clean (100) surface of tungsten, one impact of a neutral 15 eV He atom, incident along the normal, on a line that passes 0.70 Å from W at the top and 1.64 Å from W 1.5 Å below the top, slab at 0 K, at the moment of the greatest force on the projectile; RPBE on r2SCAN geometries (remark: not checked against measurements; one trajectory, not a mean); E_pot − E_pot(slab at rest, projectile at ∞) 10.33 eV
pristine monoclinic HfO2(-111), one impact of a neutral 35 eV Ar atom, incident along the normal, aimed at a point 0.1 Å from the highest Hf atom, on a line that passes 1.69 Å from O at the top and 0.10 Å from Hf 0.9 Å below the top, slab at 0 K, at the moment of the greatest force on the projectile; r²SCAN (remark: not checked against measurements; one trajectory, not a mean); E_pot − E_pot(slab at rest, projectile at ∞) 28.75 eV
C(0001) (graphite), one impact of a neutral 5 eV Ar atom, angle to normal: 45°, impact parameters: 1.47 Å and 0.92 Å (two top-layer C atoms), slab temperature: 0 K, time: at max. force on projectile; r²SCAN (remark: not checked against measurements; one trajectory, not a mean); E_pot − E_pot(slab at rest, projectile at ∞) 1.86 eV
clean (111) surface of platinum, one impact of a neutral 4 eV Xe atom, angle to normal: 45°, impact parameters: 1.69 Å and 0.41 Å (two top-layer Pt atoms), slab temperature: 0 K, time: at max. force on projectile; RPBE on r2SCAN geometries (remark: not checked against measurements; one trajectory, not a mean); E_pot − E_pot(slab at rest, projectile at ∞) 2.08 eV
(2×1)-reconstructed silicon (100) surface with one bromine atom bonded to each dimer atom, one impact of a neutral 15 eV Ar atom, incident along the normal, aimed at a point 0.1 Å from the highest atom, which is Br, on a line that passes 0.10 Å from Br 2.1 Å above the top and 0.70 Å from Si at the top, slab at 0 K, at the moment of the greatest force on the projectile; r2SCAN+rVV10 on r2SCAN geometries (remark: not checked against measurements; one trajectory, not a mean); E_pot − E_pot(slab at rest, projectile at ∞) 10.67 eV